CaLa2O6Rh (No. 148) was studied in TM (remark: doubtful: it includes the strain energy of another functional's geometry), where its enthalpy of formation equals -2.65 eV/atom.
Mn2NbZr (No. 225) was studied in GGA-PBEsol, where its enthalpy of formation equals -0.10 eV/atom.
A freestanding sheet of CaF12Sb2 (No. 2) (1 layer thick) was studied in rVV10, where its enthalpy of formation equals -2.65 eV/atom.
Within rev-vdW-DF2, In2NTi6 (No. 123) (remark: doubtful: it includes the strain energy of another functional's geometry) is found to have an enthalpy of formation of -0.59 eV/atom.
Within MS2, fergusonite YNbO4 (C2/c) (remark: doubtful: it includes the strain energy of another functional's geometry) is found to have an enthalpy of formation of -3.39 eV/atom.
TaWS3Te (Cm) was studied in r2SCAN+rVV10 (remark: doubtful: it includes the strain energy of another functional's geometry), where its enthalpy of formation equals -0.85 eV/atom.
Within GGA-PBEsol, BeAg2SiSe4 (I-4) is found to have an enthalpy of formation of -0.37 eV/atom.
Within GGA-PBEsol, Al6CuNi2Rh3 (No. 12) is found to have an enthalpy of formation of -0.78 eV/atom.
A freestanding sheet of SbScSe3 (No. 11) (1 layer thick) was studied in rVV10, where its enthalpy of formation equals -0.89 eV/atom.
PSiTa (No. 129) was studied in r²SCAN, where its enthalpy of formation equals -0.66 eV/atom.
ordered Mg0.2Cd0.8S0.6Te0.4 (No. 119) was studied in TM (remark: doubtful: it includes the strain energy of another functional's geometry), where its enthalpy of formation equals -0.57 eV/atom.
GeHfPd (No. 62) was studied in LDA (remark: doubtful: it includes the strain energy of another functional's geometry), where its enthalpy of formation equals -0.88 eV/atom.
Within BLYP, Ge2Pd3Pt (No. 15) (remark: doubtful: it includes the strain energy of another functional's geometry) is found to have an enthalpy of formation of -0.27 eV/atom.
CoGeW (No. 62) was studied in HSE, where its enthalpy of formation equals 0.20 eV/atom.
Within r2SCAN+D3(BJ)-ATM, HOSeY (No. 11) is found to have an enthalpy of formation of -2.22 eV/atom.
Within GGA-PBEsol, GaAl3InBP6 (Cm) is found to have an enthalpy of formation of -0.31 eV/atom.
IrMoTaTi (No. 216) was studied in PET-MAD-S 1.6 (machine-learned potential), where its enthalpy of formation equals -0.61 eV/atom.
ordered YCu4Al0.5Ga1.5 (No. 115) was studied in r²SCAN, where its enthalpy of formation equals -0.32 eV/atom.
Within revTPSS, Ag2K2Te4Zr (No. 21) is found to have an enthalpy of formation of -0.74 eV/atom.
HfV2O7 (Pa-3) was studied in HSE, where its enthalpy of formation equals -2.83 eV/atom.
Ir2Sc3Zn (No. 123) was studied in MACE-MPA-0 (machine-learned potential), where its enthalpy of formation equals -0.82 eV/atom.
OS3Si2 (No. 5) was studied in GGA-PBEsol, where its enthalpy of formation equals -1.15 eV/atom.
Au3In2Pd6Sb (No. 71) was studied in PET-MAD-S 1.6 (machine-learned potential), where its enthalpy of formation equals -0.42 eV/atom.
B5N4P (Imm2) was studied in r²SCAN, where its enthalpy of formation equals -0.83 eV/atom.